Computed values

compound & case & theory & remark & E_vac − E_CBM [eV] \\
\hline
Hf2ZrTi2S10 & sheet & PBEsol & - & 5.55 \\
AlBSb2 & sheet & PBE+D3(BJ) & - & 4.10 \\
CoBr₂ & two-dimensional structure & HSE06 & - & 3.82 \\
GaS & two-dimensional structure & HSE06@PBE & - & 3.59 \\
Sc₂SeTe₂ & two-dimensional structure & PBEsol & doubtful & 4.72 \\
AuAlSe₂ & two-dimensional structure, in-plane ε_xx = ε_yy = +1.5% & RPBE & doubtful & 4.63 \\
Hf₃TiSSe₇ & two-dimensional structure & LAK & - & 5.24 \\
ordered Mg₀.₅Cd₀.₅Cl₂ & two-dimensional structure, in the MgZnCl₄ lattice & HSE06 & - & 2.79 \\
PbSnO₂ & two-dimensional structure, in-plane ε_xx = ε_yy = +1.6% & PBE & - & 2.27 \\
MoSe₂ & two-dimensional structure & rSCAN & - & 4.11 \\
PbCl₂ & two-dimensional structure, in-plane ε_xx = ε_yy = +4.5% & PBEsol & - & 4.32 \\
HAlO₂ & two-dimensional structure, uniaxially strained in-plane by -1.2%, normal to a shortest lattice vector & HSEsol & doubtful: the run may have ended in a false, metastable or unconverged electronic or spin state & 1.17 \\
ScTeCl & sheet, +1.2% uniaxial strain in its plane, at right angles to a shortest lattice vector & PBE & - & 4.85 \\
BiSb3Se3Te3 & sheet, -1.2% biaxial strain in its plane & PBE & doubtful & 4.08 \\
BiSc₃Se₃Te₃ & two-dimensional structure & r2SCAN & doubtful & 4.89 \\
VCrCl₆ & two-dimensional structure, uniaxially strained in-plane by +0.5%, normal to a shortest lattice vector & r2SCAN & - & 5.76 \\
MoSSe & two-dimensional structure & HSE06@PBE & doubtful & 3.88 \\
ZrS₂ & two-dimensional structure, in-plane ε_xx = ε_yy = +2% & PBE0@PBE & - & 4.37 \\
Al2SeS & sheet, +1% biaxial strain in its plane & LDA & - & 4.12 \\
AgBr & two-dimensional structure & HSE06 & - & 4.17 \\
InGaSSe & two-dimensional structure & MS2 & doubtful & 4.25 \\
ordered GeSe₀.₅Te₀.₅ & two-dimensional structure, uniaxially strained in-plane by +1%, normal to a shortest lattice vector & LDA+SOC & - & 3.89 \\
In₃GaSe₃S & two-dimensional structure, in-plane ε_xx = ε_yy = -1.5% & MS2 & doubtful & 4.21 \\
ZrSSe & two-dimensional structure & MS2 & - & 5.20 \\